Task: estimate the rev-vdW-DF2 result for RuO4 adsorbed on the Ru(0001) surface precovered with 7.9 × 10^14 H atoms/cm² (1.02 nm² cell) (remark: an adsorbed state may be short-lived; it may split as it lands).
Answer: net Bader charge on the adsorbate -2.08 e, work function change on adsorption 0.17 eV and highest harmonic wavenumber of the adsorbate 616 cm-1